DFT results

Electrons in Ca2B2O5 in P21/c was studied in r2SCAN with spin–orbit coupling, where its absolute Seebeck coefficient S(T = 300 K) at doping level N = 1e+18 cm⁻³ equals -413 μV/K, its absolute Seebeck coefficient S(T = 300 K) at doping level N = 1e+19 cm⁻³ equals -221 μV/K and its absolute Seebeck coefficient S(T = 300 K) at doping level N = 1e+20 cm⁻³ equals -73 μV/K.

Within HSE06 with spin–orbit coupling, mobile holes (h⁺) in AgCd₂GaO₄ in I-42m is found to have an absolute Seebeck coefficient S(T = 300 K) at doping level N = 1e+18 cm⁻³ of 759 μV/K, an absolute Seebeck coefficient S(T = 300 K) at doping level N = 1e+19 cm⁻³ of 560 μV/K, an absolute Seebeck coefficient S(T = 300 K) at doping level N = 1e+20 cm⁻³ of 363 μV/K and an absolute Seebeck coefficient S(T = 300 K) at doping level N = 1e+21 cm⁻³ of 175 μV/K.